Calculated properties

Crystal  Theory  Remark  Result
P63/mmc MoS2(0001) on R-3 MgTiO3(0001)  r2SCAN+rVV10  -  interfacial work of separation 0.430 J m⁻²; minimum distance across the interface d_min 2.67 Å; potential step due to the interface dipole 0.390 eV
orthorhombic SrGd2O4 (001) on top of cubic Sc4C3 (110)  r2SCAN+rVV10  -  interfacial work of separation 1.63 J m⁻²; minimum distance across the interface d_min 2.00 Å; potential step due to the interface dipole -1.26 eV
MAX-phase Ti2AlN (10-10) on top of hexagonal Ti2InN (10-10)  r2SCAN+rVV10  -  interfacial work of separation 3.86 J m⁻²; minimum distance across the interface d_min 2.06 Å; contact potential difference Φ(Ti2AlN) − Φ(Ti2InN) 0.0393 eV
cubic InSb (110) on top of tetragonal HfO2 (101)  r2SCAN+rVV10  -  interfacial work of separation 0.580 J m⁻²; minimum distance across the interface d_min 2.20 Å; potential step due to the interface dipole 0.0284 eV
monoclinic MoO2 (100) on top of orthorhombic YSi (010), lattice match 3  r2SCAN+rVV10  -  interfacial work of separation 2.42 J m⁻²; minimum distance across the interface d_min 1.85 Å; contact potential difference Φ(MoO2) − Φ(YSi) 1.96 eV
I4/mmm In(101) on R-3m Bi2Te3(0001)  r2SCAN+rVV10  this method failed a lab check: work of separation  interfacial work of separation 0.428 J m⁻²
Fm-3m Au(100) on P42/ncm AuBr(001)  r2SCAN+rVV10  this method failed a lab check: work of separation  interfacial work of separation 0.465 J m⁻²
body-centered tetragonal In (101) on top of cubic TiRu (111)  r2SCAN+rVV10  -  interfacial work of separation 3.55 J m⁻²; minimum distance across the interface d_min 2.73 Å; contact potential difference Φ(In) − Φ(TiRu) -0.252 eV
orthorhombic BaNb2O6 (010) on top of antifluorite K2S (110)  r2SCAN+rVV10  -  interfacial work of separation 0.577 J m⁻²; minimum distance across the interface d_min 2.60 Å; potential step due to the interface dipole 0.738 eV
Fm-3m Al(100) on Pnnm RuAs2(101)  r2SCAN+rVV10  this method failed a lab check: work of separation  interfacial work of separation 2.38 J m⁻²
tetragonal HfO2 (001) on top of palmierite-type Sr3V2O8 (01-12)  r2SCAN+rVV10  -  interfacial work of separation 0.951 J m⁻²; minimum distance across the interface d_min 2.18 Å; potential step due to the interface dipole 1.88 eV
Immm Na2PtO2(001) on Pnma YScO3(100)  r2SCAN+rVV10  -  interfacial work of separation 0.937 J m⁻²; minimum distance across the interface d_min 2.20 Å; potential step due to the interface dipole -1.72 eV
monoclinic Y2MoO6 (010) on top of cubic Cu3NbS4 (110)  r2SCAN+rVV10  -  interfacial work of separation 0.856 J m⁻²; minimum distance across the interface d_min 1.86 Å; potential step due to the interface dipole -1.01 eV
cubic ScPt3 (100) on top of orthorhombic Bi2GeO5 (110), lattice match 3  r2SCAN+rVV10  this method failed a lab check: work of separation  interfacial work of separation 2.10 J m⁻²
orthorhombic CaZrO3 (001) on top of hexagonal CaP (10-10)  r2SCAN+rVV10  -  interfacial work of separation 1.82 J m⁻²; minimum distance across the interface d_min 2.25 Å; potential step due to the interface dipole 0.557 eV
I-42d CuAlTe2(110) on Fm-3m Na2Te(110), fit 2  r2SCAN+rVV10  -  interfacial work of separation 0.406 J m⁻²; minimum distance across the interface d_min 2.61 Å; potential step due to the interface dipole 1.04 eV
orthorhombic ZrSi (001) on top of trigonal Ge2As2Te5 (0001)  r2SCAN+rVV10  this method failed a lab check: work of separation  interfacial work of separation 1.15 J m⁻²
orthorhombic RuP2 (010) on top of cubic ZrO2 (110)  r2SCAN+rVV10  -  interfacial work of separation 1.15 J m⁻²; minimum distance across the interface d_min 1.59 Å; potential step due to the interface dipole 2.40 eV
cubic K2Se (110) on top of monoclinic La2Si2O7 (011)  r2SCAN+rVV10  -  interfacial work of separation 0.982 J m⁻²; minimum distance across the interface d_min 2.57 Å; potential step due to the interface dipole 0.812 eV
rhombohedral NaInS2 (10-14) on top of tetragonal BaTiO3 (100)  r2SCAN+rVV10  -  interfacial work of separation 1.27 J m⁻²; minimum distance across the interface d_min 2.46 Å; potential step due to the interface dipole -0.639 eV
cubic CaS (100) on top of hexagonal BeO (11-20)  r2SCAN+rVV10  -  interfacial work of separation 0.393 J m⁻²; minimum distance across the interface d_min 2.36 Å; potential step due to the interface dipole -0.109 eV
cubic CdTe (110) on top of γ-AgI (110)  r2SCAN+rVV10  -  interfacial work of separation 0.555 J m⁻²; minimum distance across the interface d_min 2.71 Å; potential step due to the interface dipole -0.419 eV
tetragonal FePd (101) on top of tetragonal GeO2 (101)  r2SCAN+rVV10  this method failed a lab check: work of separation  interfacial work of separation 2.22 J m⁻²
cubic PbSe (110) on top of olivine-type BeAl2O4 (010)  r2SCAN+rVV10  -  interfacial work of separation 0.539 J m⁻²; minimum distance across the interface d_min 2.47 Å; potential step due to the interface dipole -0.199 eV